compound & case & theory & remark & free energy of the Si–O bond-forming transition state TS1 relative to the isolated reactants at 25 °C [kJ mol⁻¹] \\
\hline
the aqueous cleavage of the Si-Si bond of Si(SiH3)F2-SiH3 (a cluster model of silicon) by OH⁻ & no further explicit waters, etchant at 1 mol/L, associative path & PBE0-D3(BJ)/SMD//B3LYP-D4 & this method missed its lab check; no saddle was found, so a constrained structure stands in for it; with so few waters the separated reactants lie too high, so the etchant seems too reactive & 20.8 \\